DFT results

Q: What does PBEsol give for a (001)-oriented slab of SrNi2Ga2 (thickness: approx. 9 Å, indexing: ordered cell, substitution: Rh for outermost Ni) (remark: doubtful)?
A: The density of states within about 0.2 eV of the Fermi level is 0.632 states/eV per atom.

Task: estimate the EAM (force field) result for TiFeCuAl (space group F-43m).
Answer: volume 14.1 Å³ per atom